Simulation summary

formula	symmetry	case	method	remark	result
TaV2N	No. 12	-	rev-vdW-DF2	without LO-TO splitting	highest optical phonon frequency at Γ 707 1/cm
CaGe3S4	Pm	+2.4% biaxial strain in the (010) plane, other dimensions held	rVV10	-	⟨d_NN⟩ 2.583 Å; d_min(Ge–first shell) 2.531 Å; longest Ge bond length in the first coordination shell 3.219 Å
SrLaAg2Ga2	No. 164	+2.4% uniaxial strain along [11-20]	r2SCAN meta-GGA	-	cell volume per atom 25 A^3/atom
BaMgAlSn2	I-4m2	+2.25% shear strain between [001] and [100]	DFT-LDA	-	electronic density of states near the Fermi level (within about 0.2 eV) 0.409 states/eV per atom; E(ε) − E(0) 0.685 meV atom⁻¹; shear stress σ_s 0.350 GPa
Pt7Ni	No. 225	+2% biaxial strain in the (001) plane, other dimensions held	DFT (PBEsol)	-	electronic density of states near the Fermi level (within about 0.2 eV) 1.748 states/eV per atom; degree of spin polarisation around E_F -26.58 %; maximum atom-resolved spin moment 0.946 Bohr magnetons; E(ε) − E(0) 20.50 meV atom⁻¹; mean in-plane stress (negative in compression) 10.53 GPa
Sb2Se2Te	No. 166	-	DFT-LDA	-	lowest zone-centre optic mode frequency (negative when imaginary) 59.97 1/cm
cadmoselite (cadmium selenide)	-	-2.25% uniaxial strain along [11-20], other dimensions held	MACE-MPA-0 (machine-learned potential)	-	E(ε) − E(0) 2.798 meV atom⁻¹; stress along the uniaxial loading direction (positive for tension) -1.329 GPa
ordered Sc0.5Al0.5N	No. 129	at 4.5 GPa	WC	-	computed direct gap E_g,dir 0.149 eV